First-principles data

the gas-phase dissociative electron attachment e⁻ + AlH2 → AlH⁻ + H; ωB97M-V//ωB97X-D3(BJ) (remark: not checked against measurements); thermochemical threshold energy at 0 K: 1.87 eV